Q: What does r2SCAN give for an O atom (neighbours Zn at 1.98 Å (which has 4 O), Zn at 2.00 Å (4 O), Zn at 2.06 Å (4 O), In at 2.17 Å (5 O); 2.73 Å from the defect) at an O vacancy (charge 0; the missing O was bonded to 3 In; nearest metals In at 1.8 Å, In at 1.9 Å, In at 2.7 Å, Zn at 3.0 Å and Zn at 3.3 Å) in a-In-Zn-O (cation ratio In:Zn = 1:1) (remark: such values missed their lab check; a learned potential made the glass)?
A: The ¹⁷O NMR quadrupolar coupling parameter C_Q is -2.19 MHz and the EFG asymmetry parameter η is 0.61.

Task: estimate the PBEsol result for one ruthenium adatom on a 1×1 commensurate molybdenum overlayer two atomic layers thick on W(110) (remark: not checked against measurements; the added element's arrangement is assumed).
Answer: minimum activation energy for surface diffusion by hopping 0.754 eV

Q: What does HSE06-D3(BJ)//r²SCAN+rVV10 give for the reaction Ge2H6(g) → GeH3* + GeH3* (dissociative adsorption) at two neighbouring rebonded atoms at a step's foot (bare Si and bare Si) on otherwise H-covered Si(001)-2×1 with rebonded SB steps (4.73 nm² cell) (remark: not checked against measurements)?
A: The adsorption energy of the reactant before it reacts (negative values mean binding) is -0.63 eV and the reaction energy ΔE, separated reactants → product, at the most favorable site found is -2.97 eV.

Q: What does HSE06 give for a substitutional aluminum impurity at the hafnium site adjacent to a substitutional nitrogen impurity at the oxygen site in m-hafnium(IV) oxide (charge +3, spin 1/2, on the O site with 3 Hf at a mean 2.08 Å, about C1 symmetry, nucleus: Hf with 7 O at 2.02 to 2.38 Å, 3.36 Å from the atom with the most spin)?
A: The N↑ − N↓ in the atom's Voronoi cell is 0.004 electrons and the d-projected spin magnetization within the atom's PAW sphere is 0.003 electrons.

Task: estimate the RPBE//rev-vdW-DF2 result for c-[C(CHCH3)CHCHCHCH]* + O* → c-[C(CHCH2)CHCHCHCH]* + OH* on Rh(111) (remark: not checked against measurements).
Answer: energy change of the surface reaction, each species adsorbed on its own 0.34 eV

Task: estimate the r2SCAN result for an In atom (bonded to 6 O; 2.85 Å from the defect) at an O vacancy holding one H (charge +1; as H on metal; the missing O was bonded to 2 In and 2 Ga; nearest metals In at 2.2 Å, Ga at 2.4 Å, Ga at 2.4 Å, In at 2.8 Å and Ga at 3.4 Å) in a-In-Ga-O (cation ratio In:Ga = 1:1) (remark: not checked against measurements; a learned potential made the glass; without the cell's charged background, about 0.2 eV higher per unit of positive charge; with the core hole its sign may differ).
Answer: In 1s binding energy shift in the initial-state approximation, relative to the In mean in the pristine film 0.19 eV and initial-state In 1s core-level shift (CLS) from the same atom's binding energy in the pristine structure -0.07 eV

Task: estimate the HSE06 result for a substitutional ruthenium impurity at the aluminum site in zinc-blende aluminium antimonide (remark: spin-orbit coupling matters here, and is left out; less sure for a partly filled d or f shell).
Answer: trap level Et − Ev (+/0) 0.51 eV and donor ionization energy (+/0) 1.24 eV

Task: estimate the r2SCAN result for an isolated 1.1 nm thick (100) slab of molybdenum (Im-3m, no. 229) (slab of 7 atomic layers, ordered N adlayer (10.1 atoms/nm²) on the top surface) (remark: magnetic here, unlike the bulk, perhaps spuriously; another spin state competes).
Answer: N(EF) per atom of the conductor 0.863 states/(eV atom)

Task: estimate the ωB97X-D3(BJ) result for the gas-phase conversion of SiH2Cl2 to SiH3SiHCl2 via silylation by SiH4 with release of H2.
Answer: Si–H interatomic distance for the bond that reacts in the first reactant 1.47 angstrom, MBO(Si–H) for the reacting bond in the first reactant 0.94, first reactant's Hirshfeld charge on silicon 0.35 e, second reactant's reacting H–Si bond length 1.48 angstrom and MBO of the reacting H–Si bond in reactant 2 0.96

Task: estimate the r2SCAN result for a nickel interstitial in hexagonal lanthanum sesquioxide (P-3m1, no. 164) (remark: a lower state may be missing).
Answer: Ni local moment for q = +3 (PAW sphere) 0.65 μB, Ni local moment for q = +2 (PAW sphere) 1.51 μB and Ni local moment for q = +1 (PAW sphere) 0.83 μB

Task: estimate the transition-state theory on r²SCAN+rVV10 result for MoO2Cl2 adsorbed on a full inhibitor layer of trichloro(propyl)silane (bound by Si(nPr)Cl3 → SiC3H7Cl2* + Cl*; 1.7 per nm²), less one molecule per cell, on clean TiN(100) surface (1.78 nm² supercell, gas pressure 10 Pa) (remark: not checked against measurements; its electronic state is in doubt; with estimated vibrations).
Answer: log10 of the equilibrium fractional coverage by the intact molecule at 400 °C, ignoring reactions 0.0

Q: What does harmonic transition-state theory on r²SCAN+rVV10//rev-vdW-DF2 give for CH3NH2* → CH2NH2* + H* on the Sc/Si-terminated ScSi(010) surface (lattice constants c < a < b) (remark: the same calculation in rev-vdW-DF2 missed its lab check on barriers)?
A: The log10 of the reverse rate constant in s⁻¹ at 300 °C, per site at unit coverages is 2.1 and the log10 of the reaction probability per gas-surface collision at 300 °C is -3.3.

Q: What does ωB97X-D3(BJ) give for gaseous AlH2(SMe)⁺ (doublet, cation of: dihydrido(methanethiolato)aluminium)?
A: The Hirshfeld partial charge on aluminum is 0.69 e, the Hirshfeld charge q per single-atom H ligand on the central Al is -0.10 e, the Hirshfeld charge on the methanethiolato ligand is 0.52 e, the spin population (Hirshfeld) of the aluminum atom is 0.05, the Hirshfeld spin population of each monatomic H ligand on the central Al is 0 and the Hirshfeld spin population on the methanethiolato ligand is 0.95.

Task: estimate the r²SCAN ΔSCF result for a substitutional cadmium impurity at the zirconium site in monoclinic zirconium(IV) oxide (charge 0, atom: O with 1 O at 1.48 Å and 2 Zr at 2.13 to 2.31 Å, 3.1 Å from the defect) (remark: such values missed their lab check).
Answer: O 1s binding energy shift with respect to the corresponding site in the pristine bulk 2.76 eV, O 1s core-level binding energy shift relative to the average over O sites in the perfect crystal 2.54 eV, initial-state O 1s binding-energy shift with respect to the corresponding site in the pristine crystal 2.64 eV and final-state term of the O 1s CLS (referenced to the equivalent site in the defect-free bulk) 0.12 eV

Q: What does r²SCAN+rVV10 give for a free-standing (101) slab of polar orthorhombic (Pca21) Hf0.5Zr0.5O2 with 6 cation layers (polar along c, Hf and Zr ordered in alternate layers, positive face with 3 adsorbed H2O minus 1 H⁺, negative face with 3 adsorbed H2O plus 1 H⁺, all per 37 Å²) (remark: not checked against measurements)?
A: The average metal–oxygen bond distance for O bonded to 3 cations at the positively poled surface is 2.09 angstrom, the average Bader charge of O_3c on the P+ surface is -1.32 e, the average length of the bond from OH to its 1 coordinating metal ion at the positive polar termination is 2.00 angstrom, the mean net charge from Bader analysis of OH with 1 cation neighbour on the polarisation's positive face is -0.67 e, the avg. OH–cation bond length (CN 2, positive polar face) is 2.20 angstrom and the Bader charge averaged over OH species bonded to 2 cations at the surface with positive bound charge is -0.69 e.

Q: What does r2SCAN give for a vacancy of Ga next to a vacancy of N in wurtzite GaN (P63mc) (charge 0) (remark: such values missed their lab check)?
A: The N 1s core-electron binding energy shift ΔCEBE referenced to defect-free bulk (initial-state model, mean of 2 atoms at a distance of 2.5 Å from the defect centre) is -1.50 eV, the initial-state N 1s core-level shift ΔEB with respect to the perfect crystal for the atom at 2.6 Å from the defect centre is -1.55 eV and the initial-state N 1s core-level shift ΔEB with respect to the perfect crystal for the atom at 4.0 Å from the defect centre is 0.62 eV.

Task: estimate the ωB97M-V//ωB97X-D3(BJ) result for the gas-phase oxidative addition RhCp + Si2H6 → Rh(SiH3)2Cp (remark: this method missed its lab check on activation energies).
Answer: ΔHTS (T = 298 K, triplet, step 2/2, rel. to separated reactants) -124.4 kJ mol⁻¹

Task: estimate the DD-PBE0 + transition-state theory with r²SCAN prefactors result for an O vacancy that has trapped two H in amorphous In–Ga–Zn oxide of composition In:Ga:Zn = 5:1:6 (site-averaged) (remark: a learned potential made the glass; not checked against measurements).
Answer: log10(k/s⁻¹) of the lowest-barrier metal-to-metal H hop at 100 °C, q = 0 3.7, log10(k/s⁻¹) of the lowest-barrier metal-to-metal H hop at 250 °C, q = 0 6.3 and log10(k/s⁻¹) of the lowest-barrier metal-to-metal H hop at 400 °C, q = 0 7.8

Task: estimate the RPBE//PBE0-D3(BJ) result for the gas-phase reaction ZrCpCl3 → ZrCpCl2 + Cl (remark: not checked against measurements).
Answer: enthalpy change for the reaction at 298 K 428.8 kJ mol⁻¹

Task: estimate the transition-state theory on HSE06-D3(BJ)//r²SCAN+rVV10 result for the reaction O-H* + WF6 → O-WF5* + HF on amorphous Al2O3 with 7.2 OH per 100 Å² of surface (1.11 nm² supercell, gas pressure 10 Pa) (remark: r2SCAN+rVV10 missed its lab check on sticking probabilities; a higher saddle may lie on the way; includes a surface proton's move; one patch of a glass that a learned potential made; other bonds change too; the slab has a lower form).
Answer: Arrhenius activation energy referenced to the adsorbed state at 250 °C 1.12 eV and log10(k/s⁻¹) from the adsorbed state at 250 °C 3.2

Q: What does B2GP-PLYP-D3(BJ)//ωB97X-D3(BJ) give for the gas-phase dissociative ionization e⁻ + pyrrolidine → NC4H8⁺ (rearranged) + H + 2 e⁻ (remark: this method's mean absolute error is over its lab check's limit)?
A: The thermodynamic energy threshold E_thr at 0 K is 8.94 eV.

Q: What does r²SCAN with a full core hole give for an O atom (neighbours Ga at 1.81 Å (which has 4 O), Zn at 1.96 Å (4 O), In at 2.00 Å (4 O); 2.56 Å from the defect) at an O vacancy (charge +2; the missing O was bonded to 2 In and 1 Zn; nearest metals In at 2.0 Å, In at 2.1 Å, Zn at 2.8 Å, Zn at 3.5 Å and Ga at 3.6 Å) in InGaZnO4 in the amorphous phase (1 eV line broadening, absolute energy scale set by the measured peak of ZnO) (remark: not checked against measurements; a learned potential made the glass; includes a lasting rearrangement of the glass)?
A: The O K-edge absorption cross section at the 1st of 2 peaks is 0.94 Mb and the oxygen K-edge photoabsorption cross section at peak 2 of 2 is 0.39 Mb.

Q: What does PBE0-D3(BJ) give for the gas-phase reaction SiF2(OH)2 → SiF2(OH) + OH (remark: not checked against measurements)?
A: The reaction enthalpy for bond cleavage at 298 K is 553.6 kJ mol⁻¹ and the entropy change of the reaction at 298 K and 1 bar is 160 J/(mol K).

Q: What does TASK on r²SCAN geometries give for InGaZnO4 (R3m) with Sb on 4% of the Ga sites (4.9×10²⁰ cm⁻³) (crystal with Ga and Zn in separate layers, periodic array of neutral dopants, at the undoped r2SCAN lattice, no spin-orbit coupling) (remark: not checked against measurements; the conduction band edge is ill-defined)?
A: The conduction band edge shift ΔEc on doping (lowest split level) is -0.840 eV, the spectral weight (split conduction band edge, lowest level) is 36 %, the change in energy on doping of the second-lowest level arising from the conduction band edge splitting is 0.317 eV and the spectral weight of the second-lowest sublevel of the split CBM is 64 %.

Q: What does HSE06 ΔSCF on r²SCAN geometries give for a substitutional phosphorus impurity at the silicon site in sinoite (disilicon dinitride oxide) (charge -1, atom: N with 2 Si at 1.73 to 1.74 Å and 1 P at 1.76 Å, 1.7 Å from the defect) (remark: such values missed their lab check)?
A: The change in nitrogen 1s binding energy from its perfect-crystal value is -0.78 eV.

Q: What does rev-vdW-DF2//r²SCAN+rVV10 give for an inhibitor layer of thiophene (bound by thiophene → C4H4S*) on bare Ru(0001) (1.57 nm² cell) (remark: r2SCAN+rVV10 missed its lab check on layers' densities and losses)?
A: The reaction energy per molecule for raising the grafting density from 0 to 0.6 nm⁻² is -3.84 eV, the reaction energy per molecule for raising the grafting density from 0.6 to 1.3 nm⁻² is -3.62 eV and the reaction energy per molecule for raising the grafting density from 1.3 to 1.9 nm⁻² is -3.57 eV.

Q: What does r2SCAN give for a Si dangling bond (backed by three Si, a model of the Pb1 centre) near the interface of Si4O5N2 on Si(001) (1.0 Å into the Si from interface 2, total charge +1, reaction: Si-H + H in a bond of the channel → bare Si + H2) (remark: one path at one site in one model; the H2 is bound to the site; the reactants have a lower arrangement; only H's modes are counted; the same calculation in HSE06 missed its lab check)?
A: The ZPE correction to the forward barrier (H) is -0.076 eV, the ZPE(TS) − ZPE(initial state), D isotope is -0.054 eV, the zero-point energy correction to the reverse barrier for hydrogen is -0.067 eV, the ΔZPE of the reverse barrier with deuterium is -0.047 eV, the ZPE correction to the reaction energy (H) is -0.009 eV and the difference in zero-point energy between products and reactants, with deuterium is -0.006 eV.

Q: What does ωB97M(2)//PBE0-D3(BJ) give for the gas-phase reaction InH3 + H2S → InH2(SH) + H2 (remark: not checked against measurements)?
A: The ΔH(298 K) of reaction is -83.7 kJ mol⁻¹.

Task: estimate the r²SCAN+rVV10 result for the etch step *Al + *Cl → AlCl(g) (the Al is an adatom, and takes Cl from the terrace) on NiAl(110) with 1.1 chlorine atoms per square nanometre on the terrace (0.92 nm^2 surface supercell) (remark: not checked against measurements).
Answer: reaction energy with the separated products as the final state 1.64 eV, energy of reaction to the adsorbed products, desorption energy not included -1.23 eV and E_des of the gaseous product 2.86 eV

Q: What does r²SCAN+rVV10 give for dimethylaluminium chloride on Ge(111) terminated by one Cl per top-layer Ge atom (not dissociated, surface concentration 0.80E14 cm-2)?
A: The E_def,surf is 0.00 eV, the adsorbate contribution to the deformation energy is 0.01 eV, the interaction energy of the deformed adsorbate and surface is -0.39 eV and the nonlocal vdW term of the adsorption energy is -0.23 eV.

Task: estimate the scalar-relativistic r²SCAN result for an isolated pair of neutral K and Sb atoms (lowest electronic state found, spin-unrestricted).
Answer: N↑ − N↓ at 1.3 Å separation 0.00, N↑ − N↓ at 1.4 Å separation 0.00, N↑ − N↓ at 1.5 Å separation 0.00, N↑ − N↓ at 1.6 Å separation 0.00, N↑ − N↓ at 1.8 Å separation 0.00 and N↑ − N↓ at 2 Å separation 0.00

Task: estimate the r²SCAN+rVV10 result for bare Cu(111) following hydrogen adsorption, 6.1 × 10¹⁴ cm⁻² H added (0.66 nm^2 surface supercell).
Answer: average Bader partial charge on added H in an fcc hollow with 3-fold Cu coordination -0.30 e and average d(H–Cu) (added H at fcc site, bound to 3 Cu) 1.720 angstrom